In8As7P [F-43m, no. 216], point defect Co_i | r²SCAN+rVV10 | single-atom cobalt binding energy in the host: -2.55 eV | partial atomic volume of a single added Co atom: 17.1 Å3 | ΔM_tot of the cell on adding one Co atom: 1.96 μB
PtN2 [Pa-3, no. 205], point defect Co_i | r2SCAN meta-GGA | single-atom cobalt binding energy in the host: -8.80 eV | partial atomic volume of a single added Co atom: 19.5 Å3 | ΔM_tot of the cell on adding one Co atom: 1 μB